| crystal | symmetry | case | observed | functional | remark | result |
|---|---|---|---|---|---|---|
| monoclinic GeSi4Sn | #8 | - | - | AM05 | doubtful: it includes the strain energy of another functional's geometry | E_f 0.07 eV atom⁻¹ |
| trigonal Ag3In | #164 | - | - | r²SCAN | - | a-axis length 3.052 Å; unit cell dimension c 9.382 Å; theoretical density 9.617 g/cc; mean nearest-neighbour distance 2.902 Å; minimum nearest-neighbour distance 2.870 Å |
| trigonal antimony triiodide | - | Pb(Sb), (0001)-oriented, in-plane biaxial strain of -0.5%, 1 of 8 sites doped | undoped SbI3 (R-3): band gap 2.3 eV | r2SCAN+rVV10 | - | calculated largest eigenvalue gap in the neighborhood of the Fermi level 2.265 eV; calculated HOMO-LUMO gap 0.000 eV |
| cubic aluminum phosphide | - | - | formation enthalpy -164.4 kJ/mol (cubic, 298 K) | GGA-PBEsol | - | E_f -0.58 eV atom⁻¹ |
| rhombohedral BiSbSeTe2 | #160 | - | - | PBE+D3(BJ) | - | E_f -0.24 eV atom⁻¹ |
| Ta2O5 | Cmmm | Nb substituting for Ta, 1 in 8 | - | LDA | - | a-axis length 3.819 Å; length of lattice vector b 12.95 Å; unit cell dimension c 3.846 Å; average distance from the dopant site to its 6 nearest neighbors 1.981 Å; relative change in volume per atom -0.086 % |
| PbSnO2 | P4/nmm | sheet, 2 layers | - | revPBE+D3(BJ) | - | valence band maximum below the vacuum level 5.03 eV |
| rhombohedral As4Ga3In2P | #160 | - | - | r²SCAN | - | directionally averaged hole effective mass (harmonic mean) 0.104 mₑ |